ωB97M-V//r2SCAN+rVV10 predicts that the reaction N-H* + MoO2(acac)2 → N-MoO2(acac)* + Hacac (MoO2(acac)2 = bis(acetylacetonato)dioxomolybdenum) at a full inhibitor layer of acetylacetone (enol) (bound by Hacac + NH2* → C5H7O2* + NH3; 3.4 per nm²), less one molecule per cell, on amorphous Si3N4 with 4.3 NH2 and 4.3 NH per nm² (1.16 nm² cell) (remark: not checked against measurements; its edge-sharing tetrahedra may be unusually reactive; one patch of a glass that a learned potential made; the slab has a lower form) has a transition-state energy (relative to the separated reactants) of 1.08 eV, a shift of the transition-state energy by the inhibitor (inhibited less uninhibited surface, each at its best site) of 1.57 eV, a reaction energy (from the separated reactants to the adsorbed products) of -0.13 eV and a reaction energy (from the separated reactants to the separated products) of 0.36 eV.
B2GP-PLYP-D3(BJ)//ωB97X-D3(BJ) predicts that dissociative ionization of gas-phase GeO(OH)2 by electron impact to give Ge(OH)2⁺ + O + 2e⁻ (remark: not checked against measurements) has a thermochemical threshold energy at 0 K of 13.18 eV.
LDA on r2SCAN+rVV10 geometries predicts that a slab model of the orthorhombic Pca21 Hf0.5Zr0.5O2 (001) surface (free-standing, 6 cation layers) (polar axis c, Hf and Zr in alternate planes, with 1 × (O replaced by NH) on each face per 26 Å² cell, faces named by its polarization as cut) (remark: not checked against measurements) has an energy of the crystal that it was cut from relative to the bulk monoclinic (P21/c) phase of 43.9 meV per cation.
DD-PBE0 on HSE06 geometries gives a vacancy on the gallium sublattice complexed with a vacancy on the nitrogen sublattice in wurtzite gallium nitride (charge -1, spin 1/2, about C1 symmetry, nucleus: Ga with 4 N at 1.93 to 1.95 Å, 1.93 Å from the atom with the most spin) a quadrupole coupling eQVzz/h of ⁶⁹Ga of -9.80 MHz and a net spin on the atom (in its Voronoi cell) of -0.002 electrons.
rev-vdW-DF2 gives an ordered monolayer of the phosphonic acid C18H39O3P (R-PO(OH)2 → RPO3H* + H*, R = octadecyl, H* on a surface anion) on clean anatase TiO2(101) surface (1-molecule cell, 2.58 molecules/nm²) (remark: not checked against measurements) a reaction energy per molecule (from the uncoated surface and the gas, negative if favourable) of -3.66 eV and a reaction energy per area (from the uncoated surface and the gas, negative if favourable) of -9.4 eV/nm².
LAK + Boltzmann transport with a constant mean free path predicts that SnNi4Lu (No. 216) (at the r2SCAN equilibrium geometry) (remark: the same calculation in r2SCAN missed its lab check) has an ordinary weak-field Hall coefficient at 295 K (negative if electron-like) of 1.77 ×10⁻¹⁰ m³/C.
HSE06 hybrid DFT predicts that substitutional silicon on the aluminum site complexed with a vacancy on the aluminum sublattice in alpha-alumina (charge +1, spin 3/2, about C3 symmetry, nucleus: Al with 6 O at 1.82 to 2.00 Å, 1.93 Å from the atom with the most spin, mean of 3 alike) (remark: the ground state is unsure; the isotropic part lacks core polarization) has a principal ²⁷Al hyperfine value (smallest in size) of -7.33 MHz, a principal ²⁷Al hyperfine value (middle in size) of -8.62 MHz and a principal ²⁷Al hyperfine value (largest in size) of -8.79 MHz.
transition-state theory on r2SCAN+rVV10 gives chlorotrimethylsilane adsorbed on clean molybdenum (110) surface (simulation cell cross-section 1.12 nm²) a Arrhenius activation energy of molecular desorption (250 °C) of 0.70 eV, a log10 of the prefactor of molecular desorption in s⁻¹ (250 °C) of 15.8, a log10 of the rate constant of molecular desorption in s⁻¹ (150 °C) of 7.3, a log10 of the rate constant of molecular desorption in s⁻¹ (250 °C) of 9.0, a log10 of the rate constant of molecular desorption in s⁻¹ (350 °C) of 10.1 and a log10 of the rate constant of molecular desorption in s⁻¹ (450 °C) of 10.8.
PBEsol ΔSCF on r2SCAN+rVV10 geometries predicts that a C atom (in C6H18N3Si; bonded to 3 H and N; C-N 1.48 Å; one of 5 alike) of reacted SiH(NMe2)3 (split into C6H18N3Si (on Ru) and H (on Ru)) on adsorbate-free Ru(0001) (coverage = 0.99/nm2) (remark: its lab check passed, but had no case like this; other products may be lower) has a core-level C 1s binding energy (from the Fermi level, calibrated to one measured line) of 285.31 eV.
r2SCAN meta-GGA predicts that HfO2 (polar orthorhombic Pca2₁) doped with Ba on 3.12% of the cation sublattice and charge-balanced by vacancies on 1.56% of O sites ((111) growth plane, -2% biaxial strain, disorder represented by a single quasi-random Hf31BaO63 supercell) (remark: not checked against measurements) has a lattice constant a of 5.222 Å, a lattice constant b of 4.997 Å and a lattice constant c of 5.050 Å.
r2SCAN+rVV10 predicts that a surface O atom (bonded to Hf, and to Ti of the adsorbate; 0.2 Å above the adsorbate-free surface's top heavy atom) beside intact adsorbed TiCl4 on a-HfO2 with OH coverage of 6.7 nm⁻² (coverage = 0.84/nm2) (remark: one small patch, and a learned potential made the glass; a bond of the surface opens) has a bond length O-Hf of 2.11 Å and a bond length O-Ti (to the adsorbate) of 1.71 Å.
rev-vdW-DF2//PBE0-D3(BJ) predicts that the gas-phase reaction C2H4 → CH2CH + H has a reaction enthalpy at 298 K of 456.1 kJ/mol.
transition-state theory on r2SCAN+rVV10 gives one H2O molecule in porous OSG (SiCOH) network of composition Si27C18O45H54 with three Si atoms for every two methyl groups (at the bottleneck of one simulation cell, centered 2.4 Å from the nearest atom of the unperturbed glass, shortest guest–host contact H···H 2.32 Å) (remark: this method missed its lab check on average over such films; the glass is a bond-switching model; one of the path's saddles is unconfirmed, so the barrier may be too low; a lower path may be missing; uncertain by an order of magnitude or more; a real film may be far more permeable) a log10 of the permeability in mol/(m s Pa) (that cell's, dilute gas, 200 °C) of -11.8 and a log10 of the permeability in mol/(m s Pa) (that cell's, dilute gas, 400 °C) of -12.1.
r2SCAN meta-GGA predicts that β-Ga2O3 (C2/m) with Br on 2.78% of the O sites (1.6×10²¹ cm⁻³) (periodic array of neutral dopants, site beside 3 Ga (1 of them tetrahedral), at the undoped r2SCAN lattice, no spin-orbit coupling) (remark: the same calculation in HSE06 missed its lab check; forms that distort the whole host were lower) has a calculated change in the band gap (undoped host with as many electrons in jellium) of -0.020 eV, a rise of the absorption edge (undoped host with as many electrons in jellium) of 1.356 eV, an optical effective mass (undoped host with as many electrons in jellium) of 0.483 m_e and a unscreened plasma energy (undoped host with as many electrons in jellium) of 2.13 eV.
r2SCAN + Boltzmann transport with a constant mean free path gives FeB-type TiSi (Pnma) (r2SCAN structure, axes b < c < a) (remark: this method missed its lab check; the bands' parts of the mean Hall coefficient nearly cancel, so unequal scattering could change even its sign) an apparent carrier density from the size of the mean Hall coefficient at 295 K of 0.673 ×10²² cm⁻³ and a Hall mobility at 295 K per nm of mean free path of 2.98 cm²/(V s).
harmonic transition-state theory on optB88-vdW//rev-vdW-DF2 gives SiH2OH(a) → SiHOH(a) + H(a) on the W(110) facet (remark: the same calculation in rev-vdW-DF2 missed its lab check on barriers) a log10 of the backward rate constant in s⁻¹ (300 °C, per site at unit coverages) of 9.3.
RPBE//rev-vdW-DF2 predicts that SiI3OC(CH3)(CHC(CH3)(O)) adsorbed on the silicon-terminated (011) surface of PtSi (indexed with b < a < c) (remark: the same calculation in rev-vdW-DF2 missed its lab check on binding energies; a lower, chelated state may have been missed) has a harmonic free energy of adsorption at 10 Pa (200 °C) of 0.69 eV, a harmonic free energy of adsorption at 10 Pa (300 °C) of 1.02 eV and a harmonic free energy of adsorption at 10 Pa (400 °C) of 1.34 eV.
r2SCAN meta-GGA predicts that an O atom (bonded to 1 In, 1 Ga and 2 Zn; 3.41 Å from the defect) at interstitial H (charge -1; as H on metal; nearest metals Zn at 1.7 Å, In at 1.8 Å, Ga at 2.5 Å, Zn at 3.3 Å and Zn at 3.3 Å) in InGaZnO4 (amorphous, quench rate = 270 K/ps) (remark: such values missed their lab check; a learned potential made the glass; usually not the lowest form at this charge) has a quadrupole coupling C_Q of ¹⁷O of -3.84 MHz and a field-gradient asymmetry η of 0.32.
r2SCAN+rVV10 gives pseudomorphic Re on W(100) (3 monolayers) (remark: the slab's magnetism may be an artefact) a work function of 4.24 eV, a shortest distance from the first layer to substrate W of 2.69 Å, a Bader charge per atom of the first layer of -0.35 e, a magnitude of the top layer's Hirshfeld spin moment per atom of 0.00 μB and a top layer's d-band centre relative to the Fermi level of -1.14 eV.
r2SCAN+rVV10 predicts that the reaction O-H* + Ru(tmm)(CO)3 → O-Ru(CO)3(tmm·H)* (Ru(tmm)(CO)3 = tricarbonyl(trimethylenemethane)ruthenium) at a full inhibitor layer of acetic acid (bound by AcOH + OH* → C2H3O2* + H2O; 3.4 per nm²) on amorphous SiO2 with 4.1×10¹⁴ OH/cm² (simulation cell cross-section 1.45 nm²) (remark: not checked against measurements; an unconfirmed saddle; one patch of a glass that a learned potential made; the slab has a lower form) has a transition-state energy (relative to the separated reactants) of 1.25 eV, an activation barrier (from the adsorbed state) of 1.86 eV and a shift of the transition-state energy by the inhibitor (inhibited less uninhibited surface, each at its best site) of 1.08 eV.
r2SCAN+rVV10 predicts that HfO2 (polar orthorhombic Pca2₁) doped with Mg on 9.38% of the cation sublattice and charge-balanced by vacancies on 4.69% of O sites (zero external stress, random alloy modelled by one Hf29Mg3O61 SQS) (remark: not checked against measurements; uncertain, as one strain is very soft) has a Hill bulk modulus of 203 GPa and a Hill shear modulus of 90 GPa.
rev-vdW-DF2 predicts that the reaction CHCHCHCHC* → CCHCHCHC* + H* on Al-terminated γ-TiAl(110) (remark: not checked against measurements) has a reaction energy (each species adsorbed separately) of -0.49 eV.
r2SCAN+rVV10 gives Co(CO)3(NO) adsorbed on Si0.5Ge0.5(100)-(2×1), with one H on each dimer atom (coverage 0.82 per nm², intact) (remark: one random arrangement of the alloy) a shortest nonbonded distance from adsorbate Co to surface H of 3.23 Å.
r2SCAN+rVV10 gives a C atom (in C7H12HfNO; bonded to 3 H and N; one of 2 alike) of the adsorbed product of the step O-Hf(C5H5)(NMe2)2* + H2O → O-Hf(C5H5)(NMe2)(OH)* + HNMe2 (earlier: HfCp(NMe2)3 binds at O-H and loses NMe2 as HNMe2) on hydroxylated m-ZrO2(-111) at a bridging OH coverage of 4.5 nm⁻² (coverage = 0.75/nm2) (remark: the product may have lower forms) a shortest bond length C-H of 1.09 Å, a longest bond length C-H of 1.10 Å, a bond length C-N of 1.47 Å and a height above the adsorbate-free surface's top heavy atom of 1.9 Å.